Calculated properties

[r2SCAN+U shifted to the HSE06 gap] Ba2FeO3F (P4/nmm): refractive index at long wavelengths = 1.96, electronic permittivity = 3.83, refractive index at 589 nm = 2.01, birefringence at long wavelengths = 0.044, birefringence at 589 nm = 0.061, Abbe number = 22